First-principles data

BiHf2NbO8 (P1) by DFT-r2SCAN -> theoretical density 8.69 g/cm3, E_compound − E_competing phases 55 meV/atom, atomisation energy per atom 6.68 eV atom⁻¹